Cs3SbO3 [P63] by r2SCAN+rVV10 → crystallographic density D$_x$ 4.79 g/cc, energy above the lowest-energy combination of other phases 95 meV per atom, crystal binding energy relative to isolated atoms 3.57 eV atom⁻¹
Br5 Rh2 Te1 [C2/m, #12] by r2SCAN+D4 → crystallographic density D$_x$ 5.90 g/cc, energy above the lowest-energy combination of other phases 5 meV per atom
P2 Se6 Sn1 [P$\bar{3}$1c, #163] by r2SCAN+rVV10 → crystallographic density D$_x$ 4.62 g/cc, energy above the lowest-energy combination of other phases -47 meV per atom, crystal binding energy relative to isolated atoms 3.21 eV atom⁻¹
Br1 Li1 [R$\bar{3}$, #148] by DFT (PBE) → crystallographic density D$_x$ 2.04 g/cc, energy above the lowest-energy combination of other phases 38 meV per atom, crystal binding energy relative to isolated atoms 3.03 eV atom⁻¹ [observed: Br1 Li1 (Fm-3m): cohesive energy = 3.25 eV per atom (from formation heats); Br1 Li1 (cubic, Fm-3m): density = 3.46 g/cm³ (298 K)]
As2 Ge5 S5 [P3m1, #156] by DFT (PBE) → crystallographic density D$_x$ 4.29 g/cc, energy above the lowest-energy combination of other phases 60 meV per atom, crystal binding energy relative to isolated atoms 3.51 eV atom⁻¹
F4 Ga2 O10 S3 [P1, #1] by r2SCAN+rVV10 → crystallographic density D$_x$ 3.28 g/cc, crystal binding energy relative to isolated atoms 4.32 eV atom⁻¹
Na5Hg3 [C2/m] by DFT (PBE) → crystallographic density D$_x$ 5.11 g/cc, energy above the lowest-energy combination of other phases 4 meV per atom, crystal binding energy relative to isolated atoms 0.95 eV atom⁻¹, total DOS at the Fermi energy 0.39 per eV per atom
ClO2F3 [Pnma] by r2SCAN meta-GGA → crystallographic density D$_x$ 2.44 g/cc, energy above the lowest-energy combination of other phases 219 meV per atom, crystal binding energy relative to isolated atoms 1.84 eV atom⁻¹